DFT results

r²SCAN run on rhombohedral perovskite lanthanum aluminum oxide, silver incorporated on the aluminum sublattice finished: Q_Bader(Ag), q = +2 = 1.56 e, Q_Bader(Ag), q = +1 = 1.42 e, Q_Bader(Ag), q = 0 = 1.27 e, Q_Bader(Ag), q = -1 = 1.01 e, Q_Bader(Ag), q = -2 = 0.62 e